{"formula": "Si0.5Ge0.5(100)-(2×1):H, one H per dimer atom, with an F areal density of 6.5 nm⁻² replacing H", "case": "recoil ejection of Si from the surface, kick along the outward normal to the Si atom and not to its ligands, which has 3 Si-F and 1 Si-Ge bonds to the surface or its ligands and lies 0.98 Å below the highest atom, 1.22 nm² cell at 0 K", "xc": "r²SCAN molecular dynamics", "remark": "not checked against measurements; it's so stretched that it may come apart", "outward kinetic energy left to the SiF3 once it has escaped (estimated after a recoil of 20.31 eV) [eV]": 4.78, "outward kinetic energy left to the SiF3 once it has escaped (estimated after a recoil of 25.56 eV) [eV]": 6.45}